Simulation summary

compound  method  remark  0 K thermochemical limit for the reaction [eV]
dissociative electron capture by gaseous WOF4 to give WF4⁻ and atomic oxygen  PBE0-D3(BJ)//ωB97X-D3(BJ)  not checked against measurements  5.12
F-atom loss on electron ionization of gaseous InF(OH)2 (products: In(OH)2⁺ + F + 2 e⁻)  B2GP-PLYP-D3(BJ)//ωB97X-D3(BJ)  not checked against measurements  12.25
the gas-phase ion-pair formation e⁻ + Si(iBu)Cl2 → Si(iBu)Cl⁺ + Cl⁻ + e⁻  ωB97M-V//ωB97X-D3(BJ)  not checked against measurements  7.81
the gas-phase dissociative ionization e⁻ + AlHI2 → AlI2 + H⁺ + 2 e⁻  ωB97M-V//ωB97X-D3(BJ)  not checked against measurements  16.88